A neutral H interstitial in AlB2-type NbB2 in P6/mmm (24-atom cell, Nb-rich) was studied in SCAN (remark: doubtful: it includes the strain energy of another functional's geometry), where its E_form equals 2.27 eV.